Simulation summary

Calculations on Ta₂Nb₃Au (Cmmm, no. 65) with MS-PBEl (remark: doubtful: it includes the strain energy of another functional's geometry) yield a Nb₅Au–Ta₅Au mixing energy (Cmmm endmembers as reference) of 6.808 meV atom⁻¹.